Simulation summary

crystal, symmetry, system, functional, result, experiment
LaYSbSe, P2/m, -, DFT (LDA), density of states N(E) averaged over approximately E_F ± 0.4 eV 0.384 states/eV per atom; frequency of the highest optical mode at Γ in the computed cell 197.1 cm⁻¹, -
trigonal Zn3LaAl8, "P3m1, #156", on the lattice of Mg3LaAl8, DFT-PBEsol, density of states N(E) averaged over approximately E_F ± 0.4 eV 0.466 states/eV per atom, -
monoclinic In6As2SeS3, "C2, #5", -, DFT (LDA), density of states N(E) averaged over approximately E_F ± 0.4 eV 0.272 states/eV per atom, -
orthorhombic Ta2NbV3Mn6, "Cmmm, #65", -, AM05, density of states N(E) averaged over approximately E_F ± 0.4 eV 0.522 states/eV per atom, -
trigonal Ga5AlN4As2, "P3m1, #156", -, DFT (LDA), density of states N(E) averaged over approximately E_F ± 0.4 eV 0.118 states/eV per atom, -
monoclinic Pb5Se7, "C2/m, #12", on the lattice of Sn5Se7, DFT (LDA), density of states N(E) averaged over approximately E_F ± 0.4 eV 0.472 states/eV per atom, -
ZnPbSb2, I-42d, -, DFT-r2SCAN, density of states N(E) averaged over approximately E_F ± 0.4 eV 0.142 states/eV per atom; frequency of the highest optical mode at Γ in the computed cell 195.7 cm⁻¹, -
BaRuIrGe2, F222, -, AM05+U, density of states N(E) averaged over approximately E_F ± 0.4 eV 0.393 states/eV per atom, -
hexagonal YZrB4, "P6/mmm, #191", 2 + 2 superlattice, DFT-PBEsol, density of states N(E) averaged over approximately E_F ± 0.4 eV 0.238 states/eV per atom, -
tetragonal Au2InO4, "I41/a, #88", -, optB88-vdW, density of states N(E) averaged over approximately E_F ± 0.4 eV 0.474 states/eV per atom, -
tetragonal RuNi2Al3, "P4/mmm, #123", -, SOGGA, density of states N(E) averaged over approximately E_F ± 0.4 eV 0.403 states/eV per atom, -
ω-tungsten diboride, -, -, r²SCAN+rVV10, density of states N(E) averaged over approximately E_F ± 0.4 eV 0.257 states/eV per atom, -
trigonal CoCu2, "P-3m1, #164", -, DFT-HSE06, density of states N(E) averaged over approximately E_F ± 0.4 eV 0.354 states/eV per atom; spin polarisation near the Fermi level -35.52 %; maximum local spin moment 2.195 Bohr magnetons, -
W5MoN6, P-62m, -, DFT-PBEsol, density of states N(E) averaged over approximately E_F ± 0.4 eV 0.529 states/eV per atom, -
Ga3N2As, P3m1, -, r²SCAN+rVV10+SOC, density of states N(E) averaged over approximately E_F ± 0.4 eV 0.083 states/eV per atom, -
VGe2, P6222, -, AM05, density of states N(E) averaged over approximately E_F ± 0.4 eV 0.526 states/eV per atom, -
orthorhombic CaIr2Ge2, "Fmmm, #69", -, DFT-HSE06, density of states N(E) averaged over approximately E_F ± 0.4 eV 0.222 states/eV per atom; frequency of the highest optical mode at Γ in the computed cell 281.9 cm⁻¹, -
trigonal Ta2WMoSe8, "P3m1, #156", -, DFT (LDA), density of states N(E) averaged over approximately E_F ± 0.4 eV 0.361 states/eV per atom, -
monoclinic RhTeS2, "C2/m, #12", -, SCAN+rVV10, density of states N(E) averaged over approximately E_F ± 0.4 eV 0.282 states/eV per atom, -
HfTiGeSi3, C2, -, GAM, density of states N(E) averaged over approximately E_F ± 0.4 eV 0.323 states/eV per atom, -
trigonal Sb5AlN3P3, "P3m1, #156", on the lattice of In5AlN3P3, DFT-r2SCAN, density of states N(E) averaged over approximately E_F ± 0.4 eV 0.331 states/eV per atom, -
monoclinic ordered AlP0.25As0.75, "C2/m, #12", -, DFT-PBEsol, density of states N(E) averaged over approximately E_F ± 0.4 eV 0.345 states/eV per atom; frequency of the highest optical mode at Γ in the computed cell 304.4 cm⁻¹, -
cubic MnGa12, "Im-3, #204", -, DFT-PBEsol, density of states N(E) averaged over approximately E_F ± 0.4 eV 0.354 states/eV per atom; spin polarisation near the Fermi level 0.91 %; Hill-averaged shear modulus G_H 48.26 GPa; aggregate Young's modulus Y (VRH) 119.5 GPa; elastic stiffness coefficient c11 138.6 GPa; elastic stiffness coefficient c12 44.98 GPa, -
magnetite (triiron tetraoxide), -, -, DFT-HSE06, density of states N(E) averaged over approximately E_F ± 0.4 eV 0.227 states/eV per atom; spin polarisation near the Fermi level -100 %; maximum local spin moment 4.016 Bohr magnetons, "ordered moment 3.82 μB (for Fe, A site, polarized neutron diffraction)"